First-principles data

Q: What does r²SCAN+U give for monoclinic CuGe2O8Y2 (Cm)?
A: The mean atoms-in-molecules (AIM) basin volume for Y is 12.4 Å³, the mean atoms-in-molecules (AIM) basin volume for Cu is 9.8 Å³, the mean atoms-in-molecules (AIM) basin volume for Ge is 7.1 Å³ and the mean atoms-in-molecules (AIM) basin volume for O is 13.2 Å³.